Ti17O24N6 (C2) by r2SCAN+U → C44 86.7 GPa, C55 98.3 GPa, C66 52.0 GPa, C15 0.9 GPa, C25 -0.2 GPa, C35 -0.5 GPa
NiAs-type FeN (P63/mmc) by DFT-r2SCAN → Bader partial charge averaged over Fe sites 1.38 e, Bader partial charge averaged over N sites -1.38 e
HoMoO4F (P21/c) by DFT-r2SCAN → 2p-projected electron count per F site in the occupied bands 5.6, VBM-referenced center of mass of the occupied F 2p partial DOS -2.44 eV
MgInAlO4 (P4122) by DFT-HSE06 → calculated band gap 4.55 eV